BiRhI$_6$ (C2) by HSE06+D3(BJ) -> calculated smallest valence-to-conduction band gap at the same k-point 2.001 eV, shear modulus (VRH average) 8.25 GPa, Young's modulus (Voigt–Reuss–Hill average) 21.18 GPa, VRH Poisson's ratio 0.284
Cd$_2$Zn$_4$SOTe$_4$ (C2) by TASK -> conduction-band effective mass 0.15 m₀
Rb$_2$SeCl$_6$ (Fm$\bar{3}$m) by r2SCAN -> a-axis lattice constant 10.08 angstrom, volumetric mass density 3.001 g/cm³, ⟨d$_{NN}$⟩ 2.673 angstrom; vs observed: a = 9.98 Å (K2PtCl6 type), density 3.07 g/cm³ (cubic I1_1)
KYIn2I3Cl3 (P1) by HSE06 -> average volume per atom 40.4 Å^3/atom